DFT results

Crystal; Space group; System; Method; Remark; Result
monoclinic HfO₂; -; Nb_Hf–Y_Hf pair, lowest-energy configuration for each charge state; HSE06; "the supercell may bias an open shell's anisotropy; not checked against measurements"; "strain derivative of the defect formation energy, dE_f/dε, for biaxial tension in the (001) plane, q = +1, E_F at the VBM -51 meV/%; linear coefficient of E_f(ε) for uniaxial stress in the [100] direction, ε > 0 in tension, charge state +1, ε_F at the VBM -8 meV/%"
monoclinic ZrO2; P21/c; Nb on Zr's site next to Sr on Zr's site, in its lowest form at each charge; DD-r²SCAN; "the supercell may bias an open shell's anisotropy; not checked against measurements"; "strain derivative of the defect formation energy, dE_f/dε, for biaxial tension in the (001) plane, q = -2, E_F at the VBM -280 meV/%; linear coefficient of E_f(ε) for uniaxial stress in the [100] direction, ε > 0 in tension, charge state -2, ε_F at the VBM -143 meV/%"